Calculated properties

According to a mean-field microkinetic model on rev-vdW-DF2 (worse than guessing on published processes), thermal ALD of MoSi2 on Mo/Si-terminated tetragonal MoSi2(110) from Mo(N(CH3)2)4, then SiCl4, then H2 (doses: 10 Pa for 2 s then 100 Pa for 10 s then 100 Pa for 10 s, with 5 s purges) (remark: this model missed its lab check; growth from the precursor alone may be false; the model has no sink for the precursor's carbon, so any that stays limits growth; self-limited growth, off the film's composition, with solid MoC favoured; the precursor alone deposits more if its residues can form a compound; growth that counts as self-limited may still rise with the dose) has a net Mo growth per cycle (300 °C) of 4.3 atoms/nm² and a net Si growth per cycle (300 °C) of 1.3 atoms/nm².

At the r2SCAN+rVV10 level, the etch step CH3Cl(g) → CH3 (on 3 Ni) + Cl (on 3 Ni) (CH3Cl breaking its C-Cl bond) on clean Ni(111) surface (surface area of 0.83 nm² per cell) (remark: not checked against measurements) shows an activation barrier (from the adsorbed state) of 0.49 eV, a transition-state energy (relative to the separated reactants) of -0.10 eV, a reverse barrier of 2.29 eV and an overall barrier (largest rise from any state to a later one) of 0.49 eV.

At the DD-r2SCAN level, a pair made of O incorporated on the As sublattice and an As vacancy in cubic gallium arsenide (total magnetization (μB): 0 for q = 0, 1 for q = -1) (remark: one charge is never the lowest (negative U); the same atoms are lower as another defect; such values missed their lab check) shows an emission width at 0 K (hole capture at charge -1) of 0.16 eV.

At the optB88-vdW//rev-vdW-DF2 level, the reaction Si3H8* → SiH3SiH2* + SiH3* on Ru/Si-terminated CsCl-type RuSi(110) precovered with 7.2 Cl per nm² (in-plane cell area 0.97 nm²) (remark: the same calculation in rev-vdW-DF2 missed its lab check on clean surfaces' barriers; the surface itself rearranges; the layer rearranges into a higher form than its reference, and a lower one may exist; any barrier to entering the layer is left out; only an estimate, as no saddle converged) shows an energy of the transition state relative to the gas-phase reactant of -1.42 eV.

According to ωB97X-D3(BJ), the gas-phase ligand exchange Pt(acac)2 + SiH₂I₂ → Pt(acac)I + SiH₂IOC(CH₃)(CHC(CH₃)(O)) (acac: acetylacetonate) has a Pt-I distance (new bond in the first product) of 2.49 Å, a Pt-I Mayer bond order (new bond in the first product) of 1.05, a Hirshfeld charge on the Pt in the first product of 0.19 e, a Si-O distance (new bond in the second product) of 1.72 Å, a Si-O Mayer bond order (new bond in the second product) of 1.44 and a Hirshfeld charge on the Si in the second product of 0.33 e.

At the r2SCAN+rVV10 level, the reaction Hf(NH3)* + 4 F* → Hf vacancy + HfF4(NH3)(g) at a top Hf atom (originally bonded to 6 F) on amorphous form of HfOF₂ (surface area of 1.39 nm² per cell) (remark: not checked against measurements; a state may be metastable; one site of one small amorphous model) shows a desorption energy of the etch product of 3.26 eV.

At the HSE06 ΔSCF on r2SCAN+rVV10 geometries level, a C atom (bonded to 3 H and C; one of 4 alike) of intact adsorbed SiH2(NEt2)2 on clean (-111) face of ZrO₂ in the monoclinic phase (θ = 0.75 nm⁻²) (remark: its lab check passed, but had no case like this) shows a core-level C 1s binding energy (from the vacuum level of the adsorbate-free surface, calibrated to one measured line) of 289.78 eV.

At the HSE06-D3(BJ)//r2SCAN+rVV10 level, the etch step (*O)3Si(NH2) + HCl(g) → (*O)2SiCl(NH2) + *OH (HCl breaking the Si-O back bond) on α-cristobalite SiO2(101) with 4.9 NH2 per nm² (1.63 nm² cell) (remark: not checked against measurements; a proton is already shared or passed in the adsorbed state; the surface is metastable, as it has a lower form) shows an adsorption energy before reaction (negative if bound) of -0.77 eV.

According to TASK, V_O + N near the interface of a-Al₂O₃ on a-InGa₃Zn₂O₈ (at a depth of 1.2 Å in amorphous Al₂O₃ from interface 1) (remark: one site in one model; the glass itself may hold the carrier; the passivant doesn't stay bonded at the defect; includes a wider rearrangement of the stack; an unsure charge correction; the same calculation in HSE06 missed its lab check) has a transition level above valence band of amorphous InGa3Zn2O8 (+4/+1) of 0.73 eV.

At the PBEsol ΔSCF on r2SCAN+rVV10 geometries level, a surface O atom (bonded to H and 2 Al, and to Ir of the adsorbate; donating an H bond to O; 0.1 Å above the adsorbate-free surface's top heavy atom; one of 2 alike) beside the adsorbed product of the step O-H* + Ir(acac)3 → O-Ir(acac)2* + Hacac on α-Al₂O₃ (0001) (hydroxylated, bridging OH: 15.3 nm⁻²) (θ = 0.73 nm⁻²) (remark: its lab check passed, but had no case like this; the product may have lower forms) shows a core-level O 1s binding energy (from the vacuum level of the adsorbate-free surface, calibrated to one measured line) of 536.16 eV and a core-level O 1s binding-energy shift (relative to the substrate's own line) of 1.82 eV.

At the hybrid DFT (HSE06) level, a pair made of Sn incorporated on the Hf sublattice and Y incorporated on the Hf sublattice in baddeleyite-type hafnia (charge +1, spin 1, about C1 symmetry, nucleus: Hf with 7 O at 2.01 to 2.34 Å, 3.8 Å from the atom with the most spin) (remark: the isotropic part lacks core polarization) shows an isotropic ¹⁷⁷Hf hyperfine coupling a of -12.9 MHz and an axial ¹⁷⁷Hf hyperfine coupling b (A∥ = a + 2b) of 0.52 MHz.

According to rev-vdW-DF2, HCOO adsorbed on the (10-15) face of ruthenium already covered with 1.8 cyclopentadienyl ligands per square nanometer (in-plane cell area 1.69 nm²) has a net Bader charge on the adsorbate of -0.64 e, a work function change on adsorption of -0.09 eV and a highest harmonic wavenumber of the adsorbate of 2938 cm-1.

According to optB88-vdW//rev-vdW-DF2, the reaction H2O* → OH* + H* on Mo(321) precovered with 7.2 Br per nm² (1.11 nm² cell) (remark: not checked against measurements) has a reaction energy (each species adsorbed separately) of -1.25 eV.

According to r2SCAN ΔSCF, an In atom (with a share of the trapped electrons; neighbours O at 2.03, 2.15 and 2.17 Å; nearest metal Zn at 2.50 Å; 1.77 Å from the defect) at an O vacancy with one H 3.4 Å away (charge -1; as H on metal; the missing O was bonded to 4 Zn; the metals nearest to the vacant site are In at 1.8 Å, Zn at 1.9 Å, Zn at 1.9 Å, Zn at 2.7 Å and Zn at 3.1 Å) in non-crystalline In-Zn oxide of metal composition In:Zn = 1:3 (remark: not checked against measurements; a learned potential made the glass; it may ionize in a larger cell; metals trap two of the electrons, and in HSE06 such forms are almost never as stable as charge +1; without the cell's charged background, about 0.2 eV higher per unit of positive charge) has a core-level In 3d binding-energy shift (relative to its element's mean in the defect-free film) of -0.33 eV.

At the r2SCAN+rVV10 level, the band of the bend of NH bonded to Hf and Si (mixed with the N-C stretch of CH3 bonded to N; 2 modes per cell) at the reacting site after the step N-H* + Hf(NEtMe)4 → N-Hf(NEtMe)3* + HNEtMe on NH₂/H-terminated Si(100)-(2×1) (one of each per dimer, all NH₂ on the same side of the dimer row) (in-plane cell area of 1.2 nm²) (remark: not checked against measurements; the product may have lower forms) shows an infrared intensity (per cell, field normal to the surface) of 55 km/mol.

At the RPBE at r2SCAN's lattice level, C incorporated on the As sublattice in zinc-blende aluminum arsenide (space group F-43m) (charge -1, Td symmetry, local vibrational mode: the highest of 4, 3-fold degenerate) shows a harmonic wavenumber (64-site cell, one k-point) of 611 cm-1.